Simulation summary

We ran r2SCAN + T-matrix and Boltzmann transport on a Mn interstitial in zincblende gallium arsenide [#216] (charge +2, 5 unpaired electrons, no free-carrier scattering, 1e20 defects/cm³) (remark: this method missed its lab check on dopants that give free carriers; the defect's scattering is probably a little low; leaves out scattering by the defect's spin or reorientation) and found that its lattice thermal conductivity κ_L at 300 K with the defect modeled as a massless force-constant perturbation is 32.5 W m⁻¹ K⁻¹. When Si incorporated on the Te sublattice in sphalerite zinc telluride (charge -2, no free-carrier scattering, 1e20 defects/cm³) is calculated with HSE06 (partly with r2SCAN force constants) + T-matrix and Boltzmann transport (remark: the same calculation in r2SCAN missed its lab check on dopants that give free carriers; the change in the bonds probably reaches beyond the atoms calculated), the κ_lat at 300 K with the defects modeled as pure mass disorder is 15.0 W m⁻¹ K⁻¹. When a Fe interstitial in zincblende GeSi (ordered model, charge +1, 3 unpaired electrons, no free-carrier scattering) is calculated with r2SCAN + T-matrix and Boltzmann transport (remark: this method missed its lab check on dopants that give free carriers; leaves out scattering by the defect's spin or reorientation; rough, as its electronic state depends on the k-points; the real, disordered material conducts heat much less well), the lattice heat conductivity for 1 × 10¹⁷ defects per cubic centimetre at 300 K is 127 W m⁻¹ K⁻¹, the lattice component of the thermal conductivity at 300 K with 1 × 10¹⁸ defects per cm³ is 124 W m⁻¹ K⁻¹, the lattice thermal conductivity κ_l (300 K, 1e19 defects/cm³) is 102 W m⁻¹ K⁻¹, the k_ph (300 K, defect conc. 1e20 cm⁻³) is 55.3 W m⁻¹ K⁻¹ and the phonon thermal conductivity at 300 K and a defect density of 1 × 10²¹ cm⁻³ is 21.8 W m⁻¹ K⁻¹. We ran PBEsol (partly with r2SCAN force constants) + T-matrix and Boltzmann transport on an I substitutional in diamond cubic silicon (charge +2, 1 unpaired electron, no free-carrier scattering) (remark: the same calculation in r2SCAN missed its lab check on dopants that give free carriers; leaves out scattering by the defect's spin or reorientation; from a small supercell, whose images affect the defect strongly) and found that its lattice heat conductivity for 1 × 10¹⁷ defects per cubic centimetre at 300 K is 130 W m⁻¹ K⁻¹, its lattice component of the thermal conductivity at 300 K with 1 × 10¹⁸ defects per cm³ is 122 W m⁻¹ K⁻¹, its lattice thermal conductivity κ_l (300 K, 1e19 defects/cm³) is 94.3 W m⁻¹ K⁻¹ and its k_ph (300 K, defect conc. 1e20 cm⁻³) is 46.7 W m⁻¹ K⁻¹. We ran HSE06 (partly with r2SCAN force constants) + T-matrix and Boltzmann transport on Rh incorporated on the In sublattice in ZnInGaO₄ (indium gallium zinc oxide) [#160] (ordered model, neutral, 1e20 defects/cm³) (remark: the same calculation in r2SCAN missed its lab check; the real, disordered material conducts heat much less well) and found that its κ_L (⊥ c, 300 K) is 26.5 W m⁻¹ K⁻¹ and its lattice contribution to the thermal conductivity in the c direction at 300 K is 17.3 W m⁻¹ K⁻¹. We ran r2SCAN + T-matrix and Boltzmann transport on a C interstitial in beta-silicon nitride (charge -2, no free-carrier scattering, averaged over directions) (remark: this method missed its lab check on dopants that give free carriers; the defect's scattering is probably a little low; this method makes the pure crystal's conductivity far too high) and found that its lattice heat conductivity for 1 × 10¹⁷ defects per cubic centimetre at 300 K is 204 W m⁻¹ K⁻¹, its lattice component of the thermal conductivity at 300 K with 1 × 10¹⁸ defects per cm³ is 200 W m⁻¹ K⁻¹, its lattice thermal conductivity κ_l (300 K, 1e19 defects/cm³) is 168 W m⁻¹ K⁻¹ and its k_ph (300 K, defect conc. 1e20 cm⁻³) is 81.5 W m⁻¹ K⁻¹. We ran r2SCAN + T-matrix and Boltzmann transport on an Al interstitial in β-gallium oxide (charge +3, no free-carrier scattering, 1e20 defects/cm³, axes b < c < a) (remark: this method missed its lab check on dopants that give free carriers; the defect's scattering is probably a little low) and found that its lattice thermal conductivity along the a axis at 300 K is 10.1 W m⁻¹ K⁻¹, its lattice contribution to the thermal conductivity along [010] at 300 K is 14.5 W m⁻¹ K⁻¹ and its lattice thermal conductivity perpendicular to the ab plane at 300 K is 12.9 W m⁻¹ K⁻¹. When an Al interstitial in 4H-silicon carbide (4H polytype, charge +1, no free-carrier scattering, 1e20 defects/cm³, averaged over directions) is calculated with HSE06 (partly with r2SCAN force constants) + T-matrix and Boltzmann transport (remark: the same calculation in r2SCAN missed its lab check on dopants that give free carriers; the defect's scattering is probably a little low; from a small supercell, whose images affect the defect strongly), the lattice thermal conductivity κ_L at 300 K with the defect modeled as a massless force-constant perturbation is 236 W m⁻¹ K⁻¹.